Simulation summary

We ran harmonic phonons in HSE06 (with PBEsol+U's Born charges) on Ca2GeVO6 (P21/c) (element: V) and found that its one-dimensional root-mean-square displacement of vanadium at 0 K (HSE06) is 0.0362 angstrom and its one-dimensional root-mean-square displacement of vanadium at 298 K (HSE06) is 0.057 angstrom.